Calculations on interstitial Cl in wurtzite AlN [P63mc] with HSE (remark: this charge state isn't settled) yield a distance from the Cl atom to its nearest neighbour, N (charge +2) of 1.62 Å.